DFT results

gaseous RuI3, name: ruthenium triiodide; ωB97X-D3(BJ); zero-point energy 0.055 eV
Co at the coincidence-lattice interface between Rh(111) and Si-terminated 3C-SiC(111), substituting on the most open Rh site, one solute atom per 0.75 nm², matched at 4:3 surface cells, rotated by 30°, SiC strained by 0.7% and 0.7%; r2SCAN (remark: not checked against measurements; an idealized interface, with no sites tried inside the SiC); segregation energy from a substitutional site in bulk Rh (negative if bound) 0.16 eV